1. H-decorated N vacancy close to the interface of Si3N4 on Si(001), a-Si3N4 side of interface 1, d = 2.1 Å: r2SCAN (remark: one site in one model; shallow levels aren't counted; includes a wider rearrangement of the stack; the defect moves or rebonds away from this site) charge state stable for all Fermi levels in the Si band gap 0.00 e
2. α-quartz SiO2(10-10) with a vicinal silanol density of 7.6 nm⁻², etch step (*O)SiF3 + HF(g) + H2O(g) → *OH + H2O(g) + SiF4(g) (HF breaking the last Si-O back bond, with H2O as the proton's relay; once the site has reacted with 2 HF), cell area 1.31 nm²: RPBE//r2SCAN+rVV10 (remark: not checked against measurements) coadsorption energy E_coads of both reactant molecules (negative = bound) -0.55 eV, net energy change from isolated reactants to isolated products -0.77 eV, energy of the separated products relative to the separated reactants for the best site found -0.85 eV, energy of the adsorbed products relative to the separated reactants -0.36 eV, ΔE for desorbing both volatile reaction products -0.41 eV
3. gas-phase formation of InF2I and SiH2FI from InF3 and SiH2I2 via ligand exchange: PBE0-D3(BJ)//ωB97X-D3(BJ) (remark: not checked against measurements) ΔrH(298 K) -144.7 kJ/mol
4. the reaction Ni(CH3N(CH2)CH2CH2N(CH3)CH3)Cl2* → NiCl2* + CH3N(CH2)CH2CH2N(CH3)CH3* on Al/Ni-terminated NiAl(110): rev-vdW-DF2 (remark: this method missed its lab check) intrinsic activation energy of the surface step, from the adsorbed reactant 0.47 eV
5. a-In-Zn-O (cation ratio In:Zn = 5:1), O atom (bonded to 3 In and 1 Zn at 2.06 to 2.21 Å), quenched sample no. 5, free of defects: HSE06 on r2SCAN geometries (remark: such values missed their lab check; a learned potential made the glass) C_Q (e²qQ/h) of ¹⁷O 2.96 MHz
6. θ-Al2O3 (C2/m), Si on Al's site next to Si on Al's site, in its lowest form at each charge: HSE06 (remark: its two charges lie on unlike sites or axes; not checked against measurements) ε(0/-2) − E_VBM at ΔV/V = -1.5% (hydrostatic) 6.442 eV, ε(0/-2) − E_VBM at ΔV/V = +1.5% (hydrostatic) 6.112 eV, (0/-2) charge transition level above the VBM at -2% biaxial strain in the (001) plane 6.547 eV, (0/-2) charge transition level above the VBM at +2% biaxial strain in the (001) plane 6.019 eV, CTL (0/-2) referenced to the valence band edge at -1% strain, uniaxial loading along [100] 6.271 eV, CTL (0/-2) referenced to the valence band edge at +1% strain, uniaxial loading along [100] 6.283 eV
7. Si(111) with adsorbed H covering the rest of the surface, band of the symmetric Ge-H stretch of GeH3 bonded to Si (2 modes per cell) at the reacting site after the step Ge2H6(g) → GeH3* + GeH3* (at two neighbouring top atoms (bare Si and bare Si)), 1.2 nm² surface cell: rev-vdW-DF2 (remark: the product may have lower forms) intensity-weighted band center in the harmonic approximation 2043 1/cm
8. monolayer NbOClI (NbOI2 type, ordered Cl/I bridges, metals paired across the chlorine bridges), nonpolar reference, at the polar phase's lattice: PBEsol (remark: not checked against measurements) total energy minus that of the polar form 5.21 meV per 8-atom cell
9. reaction HfHCpN* → HfCpN* + H* on Hf/N-terminated HfN(100): harmonic transition-state theory on RPBE//rev-vdW-DF2 log10 k_fwd (s⁻¹) at 200 °C 0.2, log10 k_fwd (s⁻¹) at 300 °C 2.5, log10 k_fwd (s⁻¹) at 400 °C 4.1, lg(k_rev/s⁻¹) at 300 °C, site-normalised, unit coverages 8.6
10. hydrogen-terminated germanium (111) surface with a single hydrogen atom on every outermost germanium atom, ordered monolayer of the alkyne C10H18 (Ge-H* + R-C≡CH → Ge-CH=CHR*, R = octyl), molecular coverage 4.81 nm⁻², 2 per periodic cell: rev-vdW-DF2 (remark: this kind of calculation missed its lab check; such tilts were far too large) mean chain tilt from the substrate normal 35 °
11. aqueous-phase rupture of the Ti–O linkage in Ti(OH)3-OTi(OH)3, a cluster mimicking TiO2, by a pair of HF molecules, explicit solvation by 3 extra waters, 1 molar etchant in preassociated form, bond from metal to entering group formed first: r2SCAN-D4/SMD//B3LYP-D4 (remark: this method missed its lab check; the metal has fewer neighbors than in many solids, so may react far more easily than its film; the metal may hold too few waters; ωB97M-V's barriers on metals are below measured ones; forms with a further bridge, which can be much lower, were left out) Gibbs free energy barrier at 25 °C (largest rise from the reactants or any preceding minimum) 54.1 kJ/mol, log₁₀(k_TST/s⁻¹) per bond (25 °C, [preassociated etchant] = 1 M) 3.3
12. single Al atom on S-deficient freestanding monolayer 1T-ZrS2, one S atom removed from the top surface: rev-vdW-DF2 on r2SCAN+rVV10 geometries (remark: the same calculation in r2SCAN+rVV10 missed its lab check) ΔE_min (ref. adatom on pristine sheet) 0.02 eV, transition-state energy for passing through the sheet, relative to an adatom on the pristine sheet 1.73 eV